* TiSiC2 in P-4m2, no. 115: DFT (PBE) lowest optical-branch frequency at the BZ center (negative for an imaginary mode) 260.3 1/cm